Computed values

r2SCAN+rVV10 run on hydroxylated α-quartz SiO2(0001) (9.7 geminal silanols/nm²), etch step (*O)2SiF2 + CH3F(g) → (*O)SiF3 + *OCH3 (CH3F breaking the Si-O back bond), 1.44 nm² supercell (remark: not checked against measurements) finished: adsorption energy E_ads before reaction (negative = exothermic) = -0.44 eV, E(product) − E(separated reactants) = 1.34 eV, energy of reaction from isolated reactants to product at the most favorable site sampled = 0.46 eV
r2SCAN+rVV10 run on H-terminated Si(111) (one H per surface Si atom), etch step (*Si)GeF3 + HF(g) → *SiH + GeF4(g) (HF breaking the last Ge-Si back bond), 1.15 nm² supercell (remark: not checked against measurements) finished: adsorption energy E_ads before reaction (negative = exothermic) = -0.36 eV, energy of the separated products relative to the separated reactants = 0.37 eV, reaction energy before product desorption (relative to isolated reactants) = 0.15 eV, E_des of the gaseous product = 0.21 eV